Task: estimate the DFT (r2SCAN) result for a (314) slab of V6WRu [I4/mmm, no. 139].
Answer: E_surf 3.24 J m-2

Q: What does DFT (r2SCAN) give for the (111) surface of Pd2GeSi [Pmc21]?
A: The E_surf is 1.17 J m-2.